compound & case & functional & remark & C_Q(⁷¹Ga) [MHz] & quadrupolar asymmetry \\
\hline
low-density a-InGaZnO$_{4}$ (ρ = 5.53 g/cm³) & Ga atom (bonded to 4 O; 3.60 Å from the defect) at interstitial H (charge +1; as a hydroxyl; nearest metals In at 2.6 Å, In at 2.6 Å, In at 2.7 Å, Ga at 2.8 Å and Ga at 2.8 Å) & DFT (r2SCAN) & such values missed their lab check; a learned potential made the glass; includes a lasting rearrangement of the glass & -25.0 & 0.38 \\